Relaxed structures from a DFT study of one Hf atom on free-standing monolayer 1H-MoSe2 with O in place of one Se of the upper face

They can include metastable forms and reference structures, such as a clean host or a free molecule. Learned potentials proposed many of the starting structures, and made any amorphous part.

A slab (HfMo27OSe53, net moment 2 μB), relaxed in r2SCAN+rVV10:
82
Lattice="14.8664 8.5831 0 -14.8664 8.5831 0 0 0 17" pbc="T T F"
Se 0.536 16.564 6.382
Se -1.915 3.632 6.571
Hf -0.829 1.421 6.815
Se 1.56 2.799 6.972
Se -0.025 5.879 7.148
Se -11.418 8.493 7.067
Se 3.286 5.732 7.166
Se 6.62 5.734 7.221
Se 9.943 5.749 7.24
Se -3.442 5.941 7.243
Se -8.232 8.583 7.241
Se 4.953 8.571 7.244
Se 8.277 8.596 7.234
Se -9.904 11.435 7.155
Se -6.607 11.464 7.245
Se 9.824 11.483 7.187
Se 1.754 14.079 7.182
Se -1.648 14.243 7.182
Se 5.005 14.242 7.219
Se -6.632 5.761 7.264
Se 1.646 8.609 7.256
Se -4.987 8.655 7.285
Se -1.685 8.656 7.261
Se 0.002 11.41 7.268
Se 3.327 11.382 7.265
Se 6.589 11.426 7.254
Se -3.313 11.457 7.272
Se 11.777 8.725 7.386
Mo -13.24 9.3 8.534
Mo -0.151 3.875 8.637
Mo 3.235 3.764 8.739
Mo 0.101 15.207 8.69
Mo -3.396 3.926 8.764
Mo -9.944 9.529 8.827
Mo 3.323 15.212 8.809
Mo -6.637 3.835 8.897
Mo 6.576 3.819 8.863
Mo 4.937 6.646 8.866
Mo -8.286 6.68 8.911
Mo -1.686 6.735 8.876
Mo 1.638 6.665 8.855
Mo 8.28 6.691 8.889
Mo -0.013 9.532 8.934
Mo 3.313 9.503 8.928
Mo 6.61 9.514 8.903
Mo -6.638 9.581 8.929
Mo -3.325 9.575 8.95
Mo 9.907 9.611 8.874
Mo 1.678 12.32 8.931
Mo -4.966 12.431 8.91
Mo -1.634 12.404 8.908
Mo 4.954 12.37 8.921
Mo -3.239 15.26 8.883
Mo -5.027 6.763 8.954
Mo -1.363 0.823 9.195
O 0.193 16.985 9.718
Se 1.49 2.689 10.215
Se -1.687 2.941 10.401
Se -11.691 8.574 10.41
Se -4.937 2.918 10.508
Se 4.844 2.86 10.458
Se -0.029 5.65 10.453
Se 3.255 5.61 10.468
Se -3.338 5.745 10.525
Se 6.596 5.718 10.526
Se 9.95 5.763 10.548
Se -8.335 8.613 10.548
Se 8.294 8.6 10.546
Se 1.64 14.324 10.48
Se 4.916 14.309 10.548
Se -1.53 14.384 10.487
Se -6.659 5.732 10.588
Se 1.646 8.527 10.566
Se 4.965 8.524 10.56
Se -1.668 8.585 10.591
Se 11.552 8.578 10.603
Se -4.999 8.65 10.618
Se -0.007 11.436 10.593
Se 3.322 11.403 10.602
Se 6.61 11.423 10.569
Se -6.653 11.498 10.563
Se -3.307 11.502 10.584

A slab (HfMo27OSe53), relaxed in r2SCAN+rVV10:
82
Lattice="14.8664 8.5831 0 -14.8664 8.5831 0 0 0 17" pbc="T T F"
Se -14.666 8.47 5.94
Se -1.659 3.141 6.088
Se 11.412 8.508 6.164
Se 1.701 2.869 6.323
Se -11.493 8.603 6.339
Se -1.615 14.285 6.323
Se 1.699 14.27 6.338
Se 4.994 2.882 6.407
Se -9.866 5.724 6.396
Se -6.582 5.735 6.427
Se 3.329 5.744 6.425
Se 6.624 5.742 6.44
Se 9.894 5.723 6.394
Se -3.31 5.788 6.398
Se 0.04 5.797 6.38
Se -8.222 8.603 6.424
Se -4.935 8.617 6.444
Se -1.634 8.617 6.432
Se 1.673 8.612 6.44
Se 3.323 11.446 6.43
Se 6.618 11.448 6.429
Se 9.903 11.404 6.433
Se -6.588 11.46 6.437
Se -3.275 11.466 6.431
Se 0.001 11.455 6.428
Se 4.973 8.594 6.451
Se 8.297 8.616 6.483
Hf -1.539 1.011 7.461
Mo 0.02 3.814 7.939
Mo -13.259 9.487 7.89
Mo 0.033 15.328 7.893
Mo -3.294 3.828 7.992
Mo 3.311 3.801 8.043
Mo -11.551 6.7 8.005
Mo -3.203 15.292 7.969
Mo -6.6 3.824 8.079
Mo 6.624 3.83 8.091
Mo -8.243 6.693 8.076
Mo -4.936 6.7 8.089
Mo -1.63 6.69 8.062
Mo 1.669 6.69 8.08
Mo 4.972 6.681 8.103
Mo 8.28 6.69 8.095
Mo 10.029 9.512 8.114
Mo -9.903 9.551 8.056
Mo -6.591 9.56 8.101
Mo -3.277 9.565 8.101
Mo 0.016 9.558 8.097
Mo 3.317 9.556 8.105
Mo 6.615 9.561 8.106
Mo -4.922 12.42 8.078
Mo 1.661 12.43 8.062
Mo 4.968 12.419 8.081
Mo -1.636 12.462 8.067
O 14.775 8.608 8.87
Se -1.631 2.67 9.564
Se 1.595 2.769 9.608
Se -11.653 8.61 9.645
Se 1.622 14.412 9.645
Se -4.895 2.897 9.704
Se 4.945 2.861 9.724
Se -6.592 5.737 9.739
Se -3.269 5.692 9.707
Se 0.008 5.655 9.685
Se 3.301 5.692 9.732
Se -9.927 5.764 9.712
Se 10.02 5.796 9.677
Mo 12.841 8.365 9.691
Se -8.268 8.601 9.737
Se -1.63 8.581 9.747
Se 8.287 8.594 9.737
Se -3.269 11.492 9.744
Se 0.012 11.493 9.731
Se 3.303 11.488 9.742
Se 6.63 5.73 9.76
Se -4.934 8.601 9.755
Se 1.663 8.587 9.754
Se 4.967 8.592 9.764
Se -6.578 11.478 9.75
Se 6.619 11.474 9.753
Se -1.524 14.451 9.79
Se 11.103 8.86 11.06

A slab (HfMo27OSe53, net moment 2 μB), relaxed in r2SCAN+rVV10:
82
Lattice="14.8664 8.5831 0 -14.8664 8.5831 0 0 0 17" pbc="T T F"
Se 0.293 16.987 6.554
Se 1.702 2.811 6.925
Se -3.289 5.964 6.886
Se 8.048 8.436 6.888
Se -11.406 8.521 6.886
Se 1.776 14.187 6.887
Se -1.591 14.272 6.925
Se -1.659 2.954 6.979
Se 6.556 5.642 6.989
Se -6.559 5.716 7.008
Se 0.009 5.743 6.986
Se 3.29 5.678 6.987
Se 4.898 8.523 7.001
Se 11.469 8.528 6.981
Se -8.193 8.557 6.973
Se -4.941 8.648 7
Se 1.655 8.568 6.983
Se -1.616 8.654 6.987
Se -9.888 11.397 6.967
Se -6.601 11.435 6.983
Se 0.045 11.434 6.967
Se 3.351 11.386 6.974
Se 6.628 11.391 7.009
Se 9.904 11.438 7.014
Se -3.281 11.464 6.987
Se 5.046 14.243 6.96
Se -4.977 14.273 6.987
Hf 13.765 9.21 8.491
Mo -13.092 9.4 8.491
Mo 0.171 15.207 8.491
Mo 3.312 3.742 8.62
Mo 0.091 3.806 8.606
Mo -8.211 6.663 8.642
Mo 1.654 6.669 8.645
Mo -9.857 9.484 8.619
Mo 0.036 9.559 8.647
Mo -8.269 12.341 8.647
Mo 4.982 12.349 8.643
Mo -4.957 12.385 8.645
Mo -1.593 12.413 8.62
Mo 1.717 12.363 8.619
Mo -3.257 15.169 8.606
Mo 3.374 15.209 8.57
Mo -3.281 4.312 8.668
Mo 4.923 6.611 8.657
Mo 8.177 6.61 8.655
Mo -4.926 6.756 8.667
Mo -1.645 6.766 8.654
Mo 9.483 9.257 8.668
Mo 3.286 9.504 8.656
Mo 6.543 9.457 8.668
Mo -6.596 9.554 8.655
Mo -3.272 9.583 8.656
Mo 11.573 10.476 8.658
Mo 8.241 12.399 8.67
O 0.331 16.967 9.604
Se 1.663 2.697 10.225
Se -11.535 8.515 10.244
Se 1.717 14.301 10.245
Se -1.512 14.363 10.226
Se -1.617 2.923 10.266
Se 3.274 5.643 10.299
Se 6.556 5.631 10.321
Se -6.583 5.73 10.313
Se 0.018 5.702 10.282
Se 4.886 8.519 10.324
Se 11.519 8.508 10.265
Se -8.236 8.562 10.308
Se 1.647 8.564 10.319
Se -4.943 8.66 10.323
Se -1.607 8.659 10.32
Se -9.919 11.376 10.292
Se -6.601 11.443 10.319
Se 3.325 11.42 10.309
Se 6.604 11.405 10.314
Se 9.909 11.438 10.327
Se -3.258 11.494 10.298
Se 0.047 11.47 10.292
Se -4.937 14.285 10.283
Se 4.983 14.28 10.276
Se -3.277 5.968 10.445
Se 8.051 8.424 10.446
